Calculated properties

compound & case & functional & remark & result \\
\hline
(110) surface of germanium with every outermost atom terminated by a single hydrogen atom & etch step (*Ge)(*GeH)2Ge• + XeF2(g) → (*Ge)(*GeH)2GeF + XeF(g) (the dangling bond taking F from XeF2), in-plane cell area of 1.36 nm² & r2SCAN+rVV10 & this method missed its lab check on barriers; no saddle was found; semilocal DFT tends to lower or remove radicals' barriers; the barrier from the intact adsorbed state is unknown & activation barrier (from the start of the path) 0.00 eV \\
α-cristobalite SiO$_2$(101) at a single-silanol coverage of 4.9 groups/nm² & etch step (*CH2)(*O)2SiF + CH3F(g) → (*CH2)(*O)SiF2 + *OCH3 (CH3F breaking the Si-O back bond; CH2 in place of one of the site's O neighbours), in-plane cell area of 1.63 nm² & HSE06-D3(BJ)//r2SCAN+rVV10 & r2SCAN+rVV10 missed its lab check on barriers; a lower path may exist & activation barrier (from the adsorbed state) 3.62 eV; transition-state energy (relative to the separated reactants) 3.22 eV; reverse barrier 2.27 eV \\
β-Si3N4(0001) with 6.0 NH2 and 6.0 NH per nm² & reaction N-H* + B(OMe)3 → N-B(OMe)2* + MeOH (first ligand exchange), 1.50 nm² cell & RPBE//r2SCAN+rVV10 & r2SCAN+rVV10 missed its lab check on barriers & activation barrier (from the adsorbed state) 1.79 eV; transition-state energy (relative to the separated reactants) 2.06 eV; reverse barrier (from the adsorbed products) 1.32 eV; overall barrier (largest rise from any state to a later one, desorption included) 2.06 eV \\
(110) surface of silicon with every outermost atom terminated by a single hydrogen atom & etch step (*Si)(*SiH)Si(OH)2 + HF(g) → (*Si)SiF(OH)2 + *SiH2 (HF breaking the Si-Si chain bond; once the site has reacted with 1 H2O), in-plane cell area of 1.25 nm² & r2SCAN+rVV10 & this method missed its lab check on barriers & activation barrier (from the adsorbed state) 1.60 eV; transition-state energy (relative to the separated reactants) 1.03 eV; reverse barrier 1.67 eV \\
Si0.5Ge0.5(100)-(2×1), with one Cl on each dimer atom & etch step (*Si)SiCl3 → *SiCl + SiCl2(g) (SiCl2 leaving; once the site has reacted with 2 Cl2), at the Si that starts bonded to Cl at 2.05, Cl at 2.05, Cl at 2.06 and Si at 2.46 Å, whose 2.06 Å bond breaks, whose 2.46 Å bond breaks, 1.22 nm² cell & HSE06-D3(BJ)//r2SCAN+rVV10 & r2SCAN+rVV10 missed its lab check on barriers; includes the strain of a crowded layer; one random arrangement of the alloy & activation barrier 0.81 eV; overall barrier (largest rise from any state to a later one, desorption included) 1.18 eV \\